DFT results

ZrO2 (polar orthorhombic, Pca2_1) co-doped with La on 6.25% and Al on 6.25% of cation sites, with charge-compensating vacancies on 3.12% of the O sublattice (stress-free, one quasi-random Zr28La2Al2O62 cell) was studied in r2SCAN+rVV10 (remark: not checked against measurements; the polar phase is strongly distorted), where its K_VRH equals 185 GPa and its Hill shear modulus, G_H equals 77 GPa.